DFT results

r2SCAN+rVV10 with PBEsol's Born charges and ε∞ run on Nd-doped anatase TiO2 with 2 Nd substituting for Ti and 1 oxygen vacancy per 8 formula units, energetically most favorable arrangement found, stress-free cell (P1), referred to ideal anatase axes with a ≤ b, mechanically clamped single-domain response at 0 K (remark: this method missed its lab check; the anatase cell is probably only metastable; the anatase cell is partly reconstructed) finished: εr along a between E = −1 and +1 MV/cm = 23.7, induced polarization along the a axis at 1 MV/cm for the stiffer field polarity = 2.00 μC cm⁻², energy-storage density W at E = 1 MV/cm (E ∥ a, stiffer sense) = 1.00 J/cm³, field-induced polarization along a at 1 MV/cm (softer sense) = 2.02 μC cm⁻², dielectric energy density under 1 MV/cm applied in the more polarizable sense along a = 1.01 J/cm³
r2SCAN+rVV10 run on slab of Si(111) whose top-layer atoms are each capped with one H, etch step (*Si)SiH2(OH) + H(g) → *Si• + SiH3(OH)(g) (H• breaking the last Si-Si back bond), supercell cross-section 1.15 nm² (remark: this method missed its lab check on barriers; a state may be no true minimum; no saddle was found; semilocal DFT tends to lower or remove radicals' barriers) finished: max(E_later − E_earlier) over all pairs of states on the reaction pathway, desorption included = 0.23 eV
RPBE ΔSCF on r2SCAN+rVV10 geometries run on clean CoSi2(111) with the surface stacking sequence Si/Co/Si, C atom (bonded to 3 H and C) of intact adsorbed EtOH, θ = 0.91 nm⁻² (remark: its lab check passed, but had no case like this; the hole is probably overscreened in this small cell) finished: C 1s XPS peak position on a Fermi-referenced binding-energy scale calibrated with one measured line = 285.62 eV
PBEsol on r2SCAN+rVV10 geometries run on a free-standing (101) film of 5 cation layers cut from tetragonal (P42/nmc) ZrO2, indexed on a 3.6 × 3.6 × 5.2 Å cell, with 3 H2O taken up on each face per 45 Å² cell (remark: not checked against measurements) finished: E_form from bulk monoclinic P21/c and free molecular H2O at 0 K = 65.7 meV per cation, parent-crystal ΔE vs. bulk monoclinic (P21/c) = 78.7 meV per cation